Computed values

| crystal | symmetry | case | method | remark | density of states within about 0.4 eV of the Fermi energy [states/eV per atom] |
|---|---|---|---|---|---|
| Pb₂TaScGe₂ | C2, #5 | - | PW91 | - | 0.481 |
| C11b NbSi₂ | I4/mmm, #139 | Mo at the Nb position (Mo_Nb), 1 in 9 | DFT (PBEsol) | - | 0.317 |
| InMg₅ | P-62m, #189 | - | DFT (PBE) | - | 0.346 |
| ZrTiSi4 | Amm2 | Al substituting for Si (site 4 of 4), 1 in 20 | DFT (r2SCAN) | - | 0.244 |
| Ni2AlBi | Pmn21 | - | WC | - | 0.499 |
| SrPt2 | Fd-3m | Ga substituting for Pt, 1 in 16 | DFT (PBE) | - | 0.508 |
| ordered Hf₀.₂₅Ti₀.₇₅N | Cmmm, #65 | - | r²SCAN+SOC | - | 0.410 |
| Al | Fm-3m | Si substituting for Al, 1 in 27 | DFT (r2SCAN) | - | 0.397 |
| GeSiCSn | R3m | neutral Ge-on-Si antisite, under -2% of biaxial strain in the (0001) plane (on the ordered crystal's own axes), 28-atom cell | DFT (PBE) | - | 0.077 |
| Mo₅B₂Si | Fmmm, #69 | P at the B position (P_B), 1 in 8 | DFT (PBEsol) | - | 0.640 |
| A15 Nb₃Ge | Pm-3n, #223 | Sb at the Ge position (Sb_Ge), 1 in 8 | DFT (PBEsol) | doubtful | 0.960 |
| NiPtSi₂ | Pmn2₁, #31 | Fe at the Ni position (Fe_Ni), 25% Fe | DFT (PBEsol) | - | 0.305 |
| PtBaSi₃ | I4mm, #107 | Rb at the Ba position (Rb_Ba), 1 in 5 | revPBE | - | 0.330 |
| Al₄CuTi | I4/mmm, #139 | Si at the Al position (Si_Al), 1 in 16 | DFT (PBEsol) | doubtful | 0.663 |
| Nb₂TaN₃ | P-62m, #189 | - | DFT (PBEsol) | - | 0.100 |
| Ti₂CSn MAX phase | - | neutral native C interstitial (Cᵢ), under +1.6% of biaxial strain in the (0001) plane (on the ordered crystal's own axes), 32-atom cell | DFT (PBEsol) | - | 0.505 |